MnAu4Cd3 in I4/mmm by DFT-PBEsol => heat of formation -0.1 eV per atom
NbVTi4Si2C8 in Pm by r2SCAN+rVV10 (remark: doubtful: it includes the strain energy of another functional's geometry) => heat of formation -0.2 eV per atom
SnBiAs2 in R3m by DFT (LDA) => heat of formation 0.0 eV per atom
Ag₃F₃O₃Se in R3 by SevenNet-0 (machine-learned potential) => heat of formation -0.8 eV per atom
SbAlAs2 in P3m1 by DFT (LDA) => heat of formation 0.0 eV per atom
Sr2PtZn3Ga4 in P-4m2 by optB88-vdW => heat of formation -0.5 eV per atom
Ca₄O₁₀Ti₃ in I4/mmm by AM05 (remark: doubtful: it includes the strain energy of another functional's geometry) => heat of formation -3.2 eV per atom; vs experiment: Ca4O10Ti3 (Pbca): formation enthalpy = -5664.7 kJ/mol (298 K)
BeMg₅NiS₈ in Immm by r2SCAN+rVV10 => heat of formation -1.3 eV per atom
TiS in P63/mmc by DFT (LDA) => heat of formation -1.7 eV per atom; vs experiment: formation enthalpy = -63.4 kcal/mol (298 K)
MgCd4Zn3S8 in P3m1 by DFT-HSE06 => heat of formation -0.9 eV per atom
Sc4BP2 in I4/mmm by SCAN+rVV10 => heat of formation -0.9 eV per atom
InNi₂ in Fd3̄m by DFT-HSE06 (remark: doubtful: it includes the strain energy of another functional's geometry) => heat of formation 0.0 eV per atom
Pb7SiC4 in P3m1 by DFT-r2SCAN => heat of formation 0.8 eV per atom
RhPt5 in Cmmm by DFT-PBEsol => heat of formation 0.0 eV per atom
C₃In₄ in R3̄m by vdW-DF-C09 (remark: doubtful: it includes the strain energy of another functional's geometry) => heat of formation 1.0 eV per atom
Cd₆S₂Se₅Zn in R3m by PET-OMat-S (machine-learned potential) => heat of formation -0.6 eV per atom
F₆HfLi₂ in P312 by DFT-PBEsol => heat of formation -3.4 eV per atom
AlC₄Cs₂GaO₁₂ in P1̄ by DFT-r2SCAN => heat of formation -1.9 eV per atom
As₃BiTe₆ in P2₁/m by DFT-PBEsol => heat of formation 0.0 eV per atom
O₆SrTeZr in P312 by SCAN (remark: doubtful: it includes the strain energy of another functional's geometry) => heat of formation -2.6 eV per atom
Cu₂HgS₄Sn in Ama2 by DFT-PBEsol => heat of formation -0.3 eV per atom
Mn₃N₂Sc₈Sn in Amm2 by PET-OMat-S (machine-learned potential) => heat of formation -0.4 eV per atom
CrFeIr₂ in Pmmm by rSCAN (remark: doubtful: it includes the strain energy of another functional's geometry) => heat of formation -0.1 eV per atom
C₇H₃F₂Bi in P2₁/m by DFT (LDA) (remark: doubtful: it includes the strain energy of another functional's geometry) => heat of formation -0.1 eV per atom